Calculated properties

Within HSE06+BSE, rhombohedral RaB₂H₆ (R3m) is found to have a binding energy of the lowest direct exciton of 1.036 eV, an energy of the lowest bright exciton of 3.974 eV and a refractive index at 589 nm with excitons of 1.923.